{"compound": "film of PrHg(100) (Pm-3m) on GeO2(100) (P4_2/mnm)", "method": "r²SCAN+rVV10 with HSE06 band edges", "remark": "this method failed a lab check: a barrier's change between two metals on one substrate; 4f levels left out", "electron barrier [eV]": -0.10, "hole barrier [eV]": 3.85}
{"compound": "film of ZrW2(110) (Fd-3m) on Ca2Ta2O7(110) (Fd-3m)", "method": "r²SCAN+rVV10 with HSE06 band edges", "remark": "this method failed a lab check: a barrier's change between two metals on one substrate", "electron barrier [eV]": 1.43, "hole barrier [eV]": 2.28}
{"compound": "Pd2Ga on InAlAs2(001)", "method": "r²SCAN with HSE06 band edges", "remark": "this method failed its lab check", "electron barrier [eV]": 0.54, "hole barrier [eV]": 0.82}
{"compound": "film of LaCu2(0001) (P6/mmm) on Sb2S3(100) (Pnma)", "method": "r²SCAN+rVV10 with HSE06 band edges", "remark": "this method failed a lab check: a barrier's change between two metals on one substrate", "electron barrier [eV]": 0.92, "hole barrier [eV]": 0.87}
{"compound": "NbGa3/AlGaN2(0001) stack", "method": "r²SCAN with HSE06 band edges", "remark": "this method failed its lab check", "electron barrier [eV]": 2.18, "hole barrier [eV]": 2.00}
{"compound": "Tl on AlGaN2(000-1)", "method": "r²SCAN with HSE06 band edges", "remark": "this method failed its lab check", "electron barrier [eV]": 3.08, "hole barrier [eV]": 1.11}
{"compound": "CuPd(110) on a SnO2(110) (rutile type) substrate", "method": "r²SCAN+rVV10 with HSE06 band edges", "electron barrier [eV]": 0.11}
{"compound": "VN/BeTe(110) stack", "method": "r²SCAN with HSE06 band edges", "remark": "this method failed a lab check: a barrier's change between two contacts on one III–V crystal; this method failed a lab check: a barrier's change between two nitrides or other such compounds on Si or Ge", "electron barrier [eV]": 1.95, "hole barrier [eV]": 0.46}
{"compound": "ZrAl3/AlN(000-1) stack", "method": "r²SCAN with HSE06 band edges", "remark": "this method failed its lab check", "electron barrier [eV]": 2.00, "hole barrier [eV]": 3.60}
{"compound": "Cu/InAlP2(001) stack", "method": "r²SCAN with HSE06 band edges", "remark": "this method failed a lab check: a barrier's change between two contacts on one III–V crystal; this method failed a lab check: a barrier's change between two nitrides or other such compounds on Si or Ge", "electron barrier [eV]": 1.05, "hole barrier [eV]": 1.18}
{"compound": "Ir(111)/ML SnO junction", "method": "r²SCAN+rVV10 with HSE06 band edges", "remark": "this method failed a lab check: a barrier's change between two contacts, against spectra", "electron barrier [eV]": 1.688, "hole barrier [eV]": 2.30}
{"compound": "Re(10-10)/ML TiS3 junction", "method": "r²SCAN+rVV10 with HSE06 band edges", "remark": "the sheet didn't stay whole; this method failed a lab check: a barrier's change between two contacts, against spectra", "electron barrier [eV]": 0.009, "hole barrier [eV]": 1.106}
{"compound": "a-Ta0.9Zr0.1O2.45/GaN", "method": "r²SCAN with hybrid band edges", "remark": "a learned potential made the glass; this method failed a lab check: barrier for electrons", "electron barrier [eV]": 1.199}
{"compound": "Mo2C/Ge(111) stack", "method": "r²SCAN with HSE06 band edges", "remark": "this method failed its lab check", "electron barrier [eV]": 0.58, "hole barrier [eV]": 0.07}
{"compound": "WN/β-Ga2O3(100) stack", "method": "r²SCAN with HSE06 band edges", "remark": "this method failed its lab check", "electron barrier [eV]": -0.01, "hole barrier [eV]": 4.19}
{"compound": "film of ZrH2(101) (I4/mmm) on RuP2(010) (Pnnm)", "method": "r²SCAN+rVV10 with HSE06 band edges", "remark": "this method failed a lab check: a barrier's change between two metals on one substrate", "electron barrier [eV]": -0.06, "hole barrier [eV]": 1.10}
{"compound": "a-Zn0.9Al0.1O1.05/GaN", "method": "r²SCAN with hybrid band edges", "remark": "a learned potential made the glass; this method failed a lab check: barrier for electrons", "electron barrier [eV]": -0.437}
{"compound": "WSi2/Si(110) stack, with N segregated at the interface", "method": "r²SCAN with HSE06 band edges", "remark": "this method failed its lab check", "electron barrier [eV]": 0.54, "hole barrier [eV]": 0.57}
{"compound": "YSn3 on c-BN(110)", "method": "r²SCAN with HSE06 band edges", "remark": "this method failed its lab check", "electron barrier [eV]": 2.06, "hole barrier [eV]": 3.72}
{"compound": "a-Ba2Y2O5/InP", "method": "r²SCAN with hybrid band edges", "remark": "a learned potential made the glass; this method failed its lab check", "electron barrier [eV]": 1.801, "hole barrier [eV]": 1.383}
{"compound": "film of Zr3AlN(021) (Cmcm) on NdN(100) (Fm-3m)", "method": "r²SCAN+rVV10 with HSE06 band edges", "remark": "this method failed a lab check: a barrier's change between two metals on one substrate; 4f levels left out", "electron barrier [eV]": -0.52, "hole barrier [eV]": 1.01}
{"compound": "Pnma NiGe(101) on R-3m RbLuS2(0001)", "method": "r²SCAN+rVV10 with HSE06 band edges", "remark": "this method failed a lab check: a barrier's change between two metals on one substrate", "electron barrier [eV]": 3.00, "hole barrier [eV]": 0.23}
{"compound": "Im-3m Mo(110) on P42/m La2Pd2O5(100)", "method": "r²SCAN+rVV10 with HSE06 band edges", "remark": "this method failed a lab check: a barrier's change between two metals on one substrate", "electron barrier [eV]": 1.39, "hole barrier [eV]": 1.47}
{"compound": "ScRh3/β-Ga2O3(100) stack", "method": "r²SCAN with HSE06 band edges", "remark": "this method failed its lab check", "electron barrier [eV]": 0.29, "hole barrier [eV]": 3.90}
{"compound": "a-Hf0.6Y0.4O1.8/SiGe3", "method": "r²SCAN with hybrid band edges", "remark": "a learned potential made the glass; this method failed its lab check", "electron barrier [eV]": 2.504, "hole barrier [eV]": 2.902}
{"compound": "Na/In2AsP(001) stack", "method": "r²SCAN with HSE06 band edges", "remark": "this method failed a lab check: a barrier's change between two contacts on one III–V crystal; this method failed a lab check: a barrier's change between two nitrides or other such compounds on Si or Ge", "electron barrier [eV]": -0.29, "hole barrier [eV]": 1.04}
{"compound": "MnSi/Si(100) stack", "lab value": "MnSi on Si: Schottky barrier for electrons 0.76 eV ((100) face, n-type Si, polycrystalline silicide)", "method": "r²SCAN with HSE06 band edges", "remark": "this method failed its lab check", "electron barrier [eV]": 0.57, "hole barrier [eV]": 0.55}
{"compound": "Sc3Si5/Si(100) stack, with Se segregated at the interface", "method": "r²SCAN with HSE06 band edges", "remark": "this method failed its lab check", "electron barrier [eV]": 0.05, "hole barrier [eV]": 1.07}
{"compound": "Pm-3m ThTe(100) on P2/c InNbO4(110)", "method": "r²SCAN+rVV10 with HSE06 band edges", "remark": "this method failed a lab check: a barrier's change between two metals on one substrate", "electron barrier [eV]": 0.37, "hole barrier [eV]": 4.49}
{"compound": "a-P0.5Sc0.5O1.22N0.52/4H-SiC", "method": "r²SCAN with hybrid band edges", "remark": "a learned potential made the glass; this method failed a lab check: barrier for electrons", "electron barrier [eV]": 1.817}
{"compound": "film of RhTe(10-11) (P6_3/mmc) on MgCN2(11-20) (R-3m)", "method": "r²SCAN+rVV10 with HSE06 band edges", "remark": "this method failed a lab check: a barrier's change between two metals on one substrate", "electron barrier [eV]": 2.92, "hole barrier [eV]": 2.11}
{"compound": "film of Ag(100) (Fm-3m) on BaZnOS(010) (Cmcm)", "method": "r²SCAN+rVV10 with HSE06 band edges", "remark": "this method failed a lab check: a barrier's change between two metals on one substrate", "electron barrier [eV]": 0.72, "hole barrier [eV]": 2.66}